First-principles data

compound & symmetry & case & theory & result & experiment \\
\hline
ZnCs3I5 & I4/mcm & - & r2SCAN+rVV10 & average volume per atom 46 Å3/atom & - \\
HgAgSBr & Pmma & - & r2SCAN+D4 & E_form -0.4 eV/atom & - \\
TlK3Cl4 & Pm-3m & - & optB86b-vdW & average volume per atom 31 Å3/atom & - \\
Rb2SBr6 & Fm-3m & gap: HSE06, wavelength: 589, thickness: 500 & an independent-particle absorption spectrum (r2SCAN+rVV10, shifted to HSE06's gap) & calculated absorption onset offset E_onset − Eg 0.35 eV; polarization anisotropy of the absorption onset 0.00 eV; absorption coefficient at 589 nm 0.00 per μm; theoretical maximum solar cell efficiency for a film 500 nm thick 12.7 %; refractive index at a wavelength of 589 nm 2.95; Δn(589 nm) 0.000 & - \\
SnCa2Ge3Te6 & Pm & - & rev-vdW-DF2 & crystallographic density Dx 5.33 g/cc; decomposition energy (negative if stable) 46 meV atom⁻¹ & - \\
Ti2NdLiO6 & R3 & - & r2SCAN & crystallographic density Dx 5.09 g/cc; decomposition energy (negative if stable) 60 meV atom⁻¹ & - \\
dipotassium tungstate & C2/m & - & r2SCAN & crystallographic density Dx 4.24 g/cc; decomposition energy (negative if stable) -105 meV atom⁻¹; atomization energy per atom 5.38 eV/atom & density = 4.208 g/cm³ (monoclinic) \\
TlSbO3 & P-31c & - & r2SCAN & average electron effective mass 1.24 m_0 & - \\
TaCuLi2S4 & P-42m & - & r2SCAN & average volume per atom 25 Å3/atom & - \\
AuCa3Na2Sb3 & Amm2 & - & r2SCAN & average electron effective mass 0.31 m_0 & - \\
PdBrCl & P2_1/c & - & r2SCAN+rVV10 & net magnetization 0.0 μB per atom & - \\
NbRbBrCl5 & P1 & - & r2SCAN+rVV10 & average volume per atom 28 Å3/atom & - \\